compound; symmetry; case; method; result
YP5; P21/m; +0.8% uniaxial strain along [010]; r²SCAN; "total energy per atom referenced to zero strain 0.644 meV atom⁻¹; longitudinal stress in uniaxial tension (+) or compression (−) 1.262 GPa"
MgZnTe2; #26; -2.4% (100) biaxial strain; OFR2; "total energy per atom referenced to zero strain 7.186 meV atom⁻¹; mean in-plane stress (negative in compression) -1.733 GPa"